Computed values

At the r²SCAN+U level, CrFe₃Ca₄O₁₀ (P2₁/c) shows an average partial charge on calcium by Bader partitioning of 1.59 e, an average partial charge on iron by Bader partitioning of 1.80 e, an average partial charge on chromium by Bader partitioning of 1.86 e and an average partial charge on oxygen by Bader partitioning of -1.36 e. According to DFT-r2SCAN, Sr5La6Ta4O24 (C2/c) has an average partial charge on strontium by Bader partitioning of 1.61 e, an average partial charge on lanthanum by Bader partitioning of 2.15 e, an average partial charge on tantalum by Bader partitioning of 2.97 e and an average partial charge on oxygen by Bader partitioning of -1.37 e. At the DFT-r2SCAN level, ZnRuSc (I4mm) shows an average partial charge on scandium by Bader partitioning of 1.50 e, an average partial charge on ruthenium by Bader partitioning of -1.24 e and an average partial charge on zinc by Bader partitioning of -0.26 e. According to DFT-r2SCAN, Sn₄Cu₄Tm₃ (Immm) has an average partial charge on thulium by Bader partitioning of 1.56 e, an average partial charge on copper by Bader partitioning of -0.37 e and an average partial charge on tin by Bader partitioning of -0.80 e. At the DFT-r2SCAN level, Ag₃Pd₂Sr₂ (C2/m) shows an average partial charge on strontium by Bader partitioning of 1.34 e, an average partial charge on palladium by Bader partitioning of -0.92 e and an average partial charge on silver by Bader partitioning of -0.28 e. At the DFT-r2SCAN level, Au₂AgMg (Pmmn) shows an average partial charge on magnesium by Bader partitioning of 1.64 e, an average partial charge on silver by Bader partitioning of -0.10 e and an average partial charge on gold by Bader partitioning of -0.77 e. At the DFT-r2SCAN level, Au₂Cu (C2/m) shows an average partial charge on copper by Bader partitioning of 0.33 e and an average partial charge on gold by Bader partitioning of -0.16 e. At the DFT-r2SCAN level, FeTi6S12 (C2/m) shows an average partial charge on iron by Bader partitioning of 1.10 e, an average partial charge on titanium by Bader partitioning of 1.81 e and an average partial charge on sulfur by Bader partitioning of -1.00 e. According to DFT-r2SCAN, GaZnCa₂ (P4/mmm) has an average partial charge on calcium by Bader partitioning of 1.30 e, an average partial charge on zinc by Bader partitioning of -1.10 e and an average partial charge on gallium by Bader partitioning of -1.50 e. At the DFT-r2SCAN level, PdBaGe₂ (R-3m) shows an average partial charge on barium by Bader partitioning of 1.23 e, an average partial charge on palladium by Bader partitioning of -0.67 e and an average partial charge on germanium by Bader partitioning of -0.28 e. At the DFT-r2SCAN level, Mn₂ErSi₂ (I4/mmm) shows an average partial charge on erbium by Bader partitioning of 1.60 e, an average partial charge on manganese by Bader partitioning of 0.13 e and an average partial charge on silicon by Bader partitioning of -0.93 e. According to DFT-r2SCAN, SiO2 (C2/c) has an average partial charge on silicon by Bader partitioning of 3.37 e and an average partial charge on oxygen by Bader partitioning of -1.68 e. According to r²SCAN+U, NaNpO₅C (Pmn2₁) has an average partial charge on sodium by Bader partitioning of 0.90 e, an average partial charge on neptunium by Bader partitioning of 2.69 e, an average partial charge on carbon by Bader partitioning of 2.38 e and an average partial charge on oxygen by Bader partitioning of -1.19 e. At the DFT-r2SCAN level, Ir₂CaSi₂ (P4/nmm) shows an average partial charge on calcium by Bader partitioning of 1.43 e, an average partial charge on iridium by Bader partitioning of -1.88 e and an average partial charge on silicon by Bader partitioning of 1.16 e. According to r²SCAN+rVV10, Ba₄Sb₃ (I-43d) has an average partial charge on barium by Bader partitioning of 1.26 e and an average partial charge on antimony by Bader partitioning of -1.68 e. According to DFT-r2SCAN, terlinguaite (Hg₂OCl) has an average partial charge on mercury by Bader partitioning of 0.78 e, an average partial charge on oxygen by Bader partitioning of -0.97 e and an average partial charge on chlorine by Bader partitioning of -0.58 e. At the DFT-r2SCAN level, Sc₈As₃Se₄ (C2/m) shows an average partial charge on scandium by Bader partitioning of 1.50 e, an average partial charge on arsenic by Bader partitioning of -1.92 e and an average partial charge on selenium by Bader partitioning of -1.56 e. At the DFT-r2SCAN level, RhK₅O₄ (Pmmn) shows an average partial charge on potassium by Bader partitioning of 0.80 e, an average partial charge on rhodium by Bader partitioning of 0.98 e and an average partial charge on oxygen by Bader partitioning of -1.24 e. At the DFT-r2SCAN level, Y3RhCu2 (P4/mmm) shows an average partial charge on yttrium by Bader partitioning of 1.55 e, an average partial charge on rhodium by Bader partitioning of -1.79 e and an average partial charge on copper by Bader partitioning of -1.44 e. At the DFT-r2SCAN level, Bi₂PtZr₃Hf₃ (P-62m) shows an average partial charge on hafnium by Bader partitioning of 1.07 e, an average partial charge on zirconium by Bader partitioning of 1.00 e, an average partial charge on platinum by Bader partitioning of -2.80 e and an average partial charge on bismuth by Bader partitioning of -1.71 e. At the r²SCAN+U+rVV10 level, NH₄Co(HCO₂)Cl₂ (C2/c) shows an average partial charge on nitrogen by Bader partitioning of -1.18 e, an average partial charge on hydrogen by Bader partitioning of 0.42 e, an average partial charge on cobalt by Bader partitioning of 1.35 e, an average partial charge on carbon by Bader partitioning of 1.69 e, an average partial charge on oxygen by Bader partitioning of -1.28 e and an average partial charge on chlorine by Bader partitioning of -0.71 e. At the DFT-r2SCAN level, Pd₁₄NiFe (Amm2) shows an average partial charge on iron by Bader partitioning of 0.85 e, an average partial charge on nickel by Bader partitioning of 0.34 e and an average partial charge on palladium by Bader partitioning of -0.08 e. At the DFT-r2SCAN level, ZnNi₃Sc₂ (P6₃/mmc) shows an average partial charge on scandium by Bader partitioning of 1.49 e, an average partial charge on nickel by Bader partitioning of -0.86 e and an average partial charge on zinc by Bader partitioning of -0.39 e. At the r²SCAN+rVV10 level, Ag₃CeBr₇ (Cm) shows an average partial charge on silver by Bader partitioning of 0.54 e, an average partial charge on cerium by Bader partitioning of 2.04 e and an average partial charge on bromine by Bader partitioning of -0.52 e. According to r²SCAN+rVV10, C₈H₁₅Cl₃HgN₂ (Cc) has an average partial charge on nitrogen by Bader partitioning of -1.34 e, an average partial charge on hydrogen by Bader partitioning of 0.06 e, an average partial charge on mercury by Bader partitioning of 0.89 e, an average partial charge on carbon by Bader partitioning of 0.32 e and an average partial charge on chlorine by Bader partitioning of -0.58 e. At the DFT-r2SCAN level, Sr4Hf3IrO12 (P-1) shows an average partial charge on strontium by Bader partitioning of 1.62 e, an average partial charge on hafnium by Bader partitioning of 2.67 e, an average partial charge on iridium by Bader partitioning of 1.79 e and an average partial charge on oxygen by Bader partitioning of -1.36 e. According to DFT-r2SCAN, PdRb₂FrF₅ (P4/mbm) has an average partial charge on francium by Bader partitioning of 0.92 e, an average partial charge on rubidium by Bader partitioning of 0.90 e, an average partial charge on palladium by Bader partitioning of 1.03 e and an average partial charge on fluorine by Bader partitioning of -0.75 e. According to r²SCAN+rVV10, Y₂PTe (R3m) has an average partial charge on yttrium by Bader partitioning of 1.73 e, an average partial charge on phosphorus by Bader partitioning of -2.08 e and an average partial charge on tellurium by Bader partitioning of -1.38 e. At the DFT-r2SCAN level, Au₂Ta₃ (I4/mmm) shows an average partial charge on tantalum by Bader partitioning of 0.57 e and an average partial charge on gold by Bader partitioning of -0.86 e. According to DFT-r2SCAN, ZnCuZr₄ (P4/mcc) has an average partial charge on zirconium by Bader partitioning of 0.65 e, an average partial charge on copper by Bader partitioning of -1.30 e and an average partial charge on zinc by Bader partitioning of -1.20 e. According to DFT-r2SCAN, In₄Mg₄La₅ (I4/m) has an average partial charge on lanthanum by Bader partitioning of 1.08 e, an average partial charge on magnesium by Bader partitioning of 1.11 e and an average partial charge on indium by Bader partitioning of -2.47 e. According to DFT-r2SCAN, ferroelectric RbH₂PO₄ (Fdd2) has an average partial charge on rubidium by Bader partitioning of 0.90 e, an average partial charge on hydrogen by Bader partitioning of 0.67 e, an average partial charge on phosphorus by Bader partitioning of 3.86 e and an average partial charge on oxygen by Bader partitioning of -1.53 e.